amorphous Tm0.7Sr0.3O1.35 on GaN
functional: r2SCAN with hybrid band edges
remark: a learned potential made the glass; this method failed a lab check: barrier for electrons; 4f levels left out
conduction band offset (barrier for electrons): 1.682 eV

cubic BaNbO₃ (111) grown on rhombohedral YOF (0001)
functional: r2SCAN+rVV10
minimum atom–atom distance between film and substrate: 2.18 angstrom
potential step due to the interface dipole: 1.56 eV

crystalline RuZn gate on Al₂O₃, with 4.5 interfacial O atoms per nm²
functional: r2SCAN
remark: a learned potential made the glass
vacuum work function of the separated metal slab: 5.331 eV
ideal work of separation with unrelaxed surfaces: 1.987 J/m^2

hexagonal MoP (0001) grown on hexagonal WS₂ (0001)
functional: r2SCAN+rVV10
minimum atom–atom distance between film and substrate: 2.43 angstrom
potential step due to the interface dipole: -0.29 eV

In₀.₆₂₅Al₀.₃₇₅As/In₀.₄₃₇₅Al₀.₅₆₂₅As interface on a (001) InP substrate
functional: HSE06 + SOC
ΔEc (In₀.₄₃₇₅Al₀.₅₆₂₅As relative to In₀.₆₂₅Al₀.₃₇₅As): 0.261 eV
ΔEv (In₀.₆₂₅Al₀.₃₇₅As relative to In₀.₄₃₇₅Al₀.₅₆₂₅As): 0.118 eV
theoretical bandgap of In₀.₆₂₅Al₀.₃₇₅As: 1.149 eV
theoretical bandgap of In₀.₄₃₇₅Al₀.₅₆₂₅As: 1.528 eV

In₀.₁₂₅Al₀.₁₈₇₅Ga₀.₆₈₇₅N/Al₀.₁₂₅Ga₀.₈₇₅N interface on a (0001) GaN substrate
functional: HSE06 + SOC
ΔEc (Al₀.₁₂₅Ga₀.₈₇₅N relative to In₀.₁₂₅Al₀.₁₈₇₅Ga₀.₆₈₇₅N): 0.302 eV
theoretical bandgap of In₀.₁₂₅Al₀.₁₈₇₅Ga₀.₆₈₇₅N: 2.942 eV
theoretical bandgap of Al₀.₁₂₅Ga₀.₈₇₅N: 3.466 eV

Cd0.125Zn0.875O/ZnO on Cd0.125Zn0.875O(0001)
functional: HSE06 + SOC
remark: this method failed a lab check: barrier for holes
ΔEv (Cd₀.₁₂₅Zn₀.₈₇₅O relative to ZnO): 0.078 eV

GaAs/Al₀.₁₈₇₅Ga₀.₈₁₂₅As interface on a (001) GaAs substrate
functional: HSE06 + SOC
ΔEc (Al₀.₁₈₇₅Ga₀.₈₁₂₅As relative to GaAs): 0.119 eV
ΔEv (GaAs relative to Al₀.₁₈₇₅Ga₀.₈₁₂₅As): 0.111 eV
theoretical bandgap of GaAs: 1.304 eV
theoretical bandgap of Al₀.₁₈₇₅Ga₀.₈₁₂₅As: 1.534 eV